First-principles data

formula  case  functional  remark  result
the gas-phase oxidative addition Ir(CH2CHCH2)(CO)2 + SiH2Cl2 → IrH(CH2CHCH2)(SiHCl2)(CO)2  -  PBE0-D3(BJ)//ωB97X-D3(BJ)  the same calculation in ωB97M-V missed its lab check on activation energies  Δ‡H at 298 K (singlet PES, referenced to separated reactants) -7.9 kJ mol⁻¹
the asymmetric 48.6° grain boundary (2 -5 0)/(-14 -1 8) (Σ87) in CsCl-type RuAl  -  PBEsol + Landauer transport  the same calculation in r2SCAN missed its lab check on pure metals' clean boundaries; a form of nearly equal energy has another resistance  RA product 1.54 fΩ m²; mean electron reflection probability for incidence from the (2 -5 0) grain 67.0 %; mean electron reflection probability for incidence from the (-14 -1 8) grain 67.5 %; area-normalised Landauer conductance, G/A 0.4375 ×10¹⁵ S/m²
clean tungsten (110) surface  (cyclopentadienyl)tris(dimethylamido)hafnium adsorbed on a full inhibitor layer of hexanethiol (bound by HexSH → C6H13S* + ½ H2; 6.1 per nm²), supercell area 1.48 nm², p_gas = 10 Pa  transition-state theory on r2SCAN+rVV10  not checked against measurements; with estimated vibrations  log10 θ_eq of the intact molecule at 250 °C, neglecting reactions -11.9
silicon in the core of the Σ = 19 (116)[1-10] symmetric tilt CSL boundary in bcc molybdenum  substituted for Mo, areal solute concentration 3.27 atoms/nm²  r2SCAN + Landauer transport  this method missed its lab check on pure metals' clean boundaries; may not be converged; the boundary changed form in its last relaxation  solute contribution to the specific grain boundary resistance 0.129 fΩ m²; RA product 0.980 fΩ m²; 1 − T̄ (T̄ = mean electron transmission probability) 54.8 %; area-normalised Landauer conductance, G/A 0.5594 ×10¹⁵ S/m²